Crystal  Symmetry  Method  Result
LaY2Se3  Immm  r²SCAN+rVV10  theoretical band gap 0.00 eV
SrCrF<sub>6</sub>  #148  r²SCAN+U  gap slope with pressure -47.0 meV/GPa; theoretical gap slope with log volume 0.59 eV; theoretical least direct gap slope with log volume 0.30 eV; log moment slope with log volume 0.01; hydrostatic bulk modulus 12.6 GPa
Pd5Si3  C2/c  DFT-r2SCAN  electrons per atom (filled shells, Pd 4d) 9.3; band centre from the Fermi level (filled shells, Pd 4d) -3.94 eV; electrons per atom (filled shells, Si 3p) 2.7; band centre from the Fermi level (filled shells, Si 3p) -4.44 eV
Cs2ZnS2  Ibam  r²SCAN+rVV10  hole mass (along c) 1.7 m_e; hole mass (along a) 2.6 m_e; hole mass (along b) 16 m_e